Calculated properties

| formula | space group | method | remark | E_f [eV/atom] |
|---|---|---|---|---|
| triclinic CsS3Sn | P-1, no. 2 | SCAN+rVV10 | doubtful: it includes the strain energy of another functional's geometry | -0.9 |
| triclinic Al3AsIn3N3P2 | P1, no. 1 | r2SCAN | - | -0.5 |
| B2 PuTe | - | SevenNet-0 (machine-learned potential) | - | -1.2 |
| trigonal N6S2TeZr6 | P-31m, no. 162 | HSE06 | - | -1.7 |